Sc-V co-doped Pbcn HfO2 (9.38 cat.% Sc, 9.38 cat.% V), stress-free, one quasi-random Hf26Sc3V3O64 cell / r²SCAN+rVV10 / effective coordination number (ECN) of Sc 5.7 / mean bond length of scandium atoms 2.094 Å / effective coordination number (ECN) of Hf 5.7 / mean bond length of hafnium atoms 2.072 Å / effective coordination number (ECN) of V 4.9 / mean bond length of vanadium atoms 1.841 Å
2H-aluminum nitride, B-H pair (B(Al)–H(i)), charge 0, spin 1/2, about Cs symmetry, nucleus: Al with 4 N at 1.87 to 1.93 Å, 3.1 Å from the atom with the most spin, mean of 2 alike / PBEsol on HSE06 geometries (remark: this charge is never the stable one; the isotropic part lacks core polarization) / ²⁷Al Fermi contact coupling A_iso 16.4 MHz / b(²⁷Al) = (A∥ − A_iso)/2 1.08 MHz
surface reaction SiH2I2* → SiH2I* + I* on CsCl-type RuSi (110), Ru/Si-terminated, carrying 7.2 Cl per nm² beforehand, 0.97 nm² cell / r²SCAN+rVV10//rev-vdW-DF2 (remark: the same calculation in rev-vdW-DF2 missed its lab check on clean surfaces' barriers; the surface itself rearranges; any barrier to entering the layer is left out; only an estimate, as no saddle converged) / transition-state level on the energy profile, with the gas-phase reactant as zero -0.35 eV
otherwise clean Si(001)-2×1 with rebonded SB steps, reaction Br* + H* → HBr(g) (recombinative desorption) at the two atoms of the upper terrace's last dimer (Si-Br and Si-H), 4.73 nm² cell / RPBE//r²SCAN+rVV10 (remark: not checked against measurements; other bonds change too; the steps were kept buckled, though a level form with spins is lower in some methods) / ΔE to the non-interacting products (reaction energy) 2.34 eV
cobalt [#194], step running along [1-210] that results from misorientation towards (10-10) on the (10-11) surface, unreconstructed, terrace ending in a close pair of planes, one layer high, from the vicinal (30-32) surface with terraces 12.5 Å wide, lowest-energy edge termination in PBEsol, whose least coordinated atom is Co with 8 neighbours / RPBE on rescaled PBEsol geometries (remark: such dipoles came out smaller than the few measured ones) / step-edge dipole p_step per unit cell along the step (positive if the work function drops) 0.024 D
MgAl2O4 spinel [Fd-3m], P on Mg's site / hybrid DFT (HSE06) / nearest-neighbor P-O distance (charge state -1) 1.96 Å / phosphorus displacement from the lattice site in the -1 charge state 0.59 Å
rutile germanium dioxide [#136], Tc substituting for Ge (TcGe), charge -1, spin 1, about D2h symmetry, nucleus: O with 3 Ge at 1.85 to 1.93 Å, 3.47 Å from the atom with the most spin, mean of 4 alike / hybrid DFT (HSE06) / isotropic ¹⁷O hyperfine constant A_iso -0.72 MHz / ¹⁷O anisotropic HFCC A_aniso (A∥ = A_iso + 2A_aniso) -0.27 MHz / eQV_zz/h at the ¹⁷O nucleus 7.96 MHz / asymmetry parameter η 0.02 / site spin magnetisation (Voronoi-cell integration) 0.000 electrons
S occupying an interstitial site under the Si-terminated (021) face of C49-TiSi2, axes a < c < b, 1.2 S atoms/nm², most stable site 2.37 to 4.73 Å deep / BEEF-vdW on rescaled rev-vdW-DF2 geometries (remark: the same calculation in rev-vdW-DF2 missed its lab check on pure metals; the real surface would probably be partly covered by its own adatoms; metastable, as a structure with a displaced host atom lies over 1 eV lower) / energy of absorption of sulfur with respect to gaseous H2S minus H2 (negative when exothermic) 4.84 eV / energy relative to the S adatom 6.63 eV